PW91 predicts that KI (space group Pm-3m, #221) has a calculated smallest direct gap of 3.627 eV. As measured, KI (Fm-3m) has a band gap of 6.3 eV (direct).
PET-MAD-S 1.6 (machine-learned potential) predicts that ordered W0.5Mo0.5O3 (space group P4/nmm, #129) has a G_VRH of 77.00 GPa, an E_Hill of 189.2 GPa, a C11 of 290.9 GPa, a C12 of 146.8 GPa, a C13 of 60.16 GPa and a C33 of 106.7 GPa.
DFT (PBE) gives Sn3PtS8 (space group R-3m) a bulk modulus K of 40 GPa.
SevenNet-l3i5 (machine-learned potential) gives Li2InSn (space group Fm-3m, #225) (remark: without LO-TO splitting) a maximum zone-center phonon frequency (no LO-TO splitting) of 246 cm⁻¹.
r2SCAN+D3(BJ) predicts that Al3P2As (space group P3m1, #156) (remark: without LO-TO splitting) has a maximum zone-center phonon frequency (no LO-TO splitting) of 450 cm⁻¹.
hybrid DFT (HSE06) gives ordered ZnSe0.5S0.5 (space group P-4m2, #115) a calculated bandgap of 2.49 eV.
PBEsol0 gives Hf3TiO8 (space group P4/mmm) a calculated bandgap of 3.58 eV.
rev-vdW-DF2 gives CdCl2-type CdBr2 (space group R-3m, #166) a bulk modulus K of 20 GPa.
DFT-LDA predicts that GeWSe4 (space group P2/m, #10) has a cell volume per atom of 21.6 Å3/atom.
DFT (PBE) gives KMoIn2F6 (space group Fm-3m, #225) an electron effective mass of 0.52 m_0.
DFT (r2SCAN) gives AgAl (space group R-3m) (started as CuPt type) a ρ of 6.824 g/cm^3, a mean nearest-neighbour (NN) spacing of 2.789 angstrom, an a of 2.920 angstrom, a c-axis length of 13.33 angstrom and a minimum distance from Ag to any other atom of 2.789 angstrom.
WC predicts that Fe2Co3Pt3 (space group R-3m) has a density of states within about 0.2 eV of the Fermi energy of 0.984 states/eV per atom, a spin polarisation in the vicinity of the Fermi level of -65.38 % and a maximum spin magnetic moment on a single atom of 2.843 μB.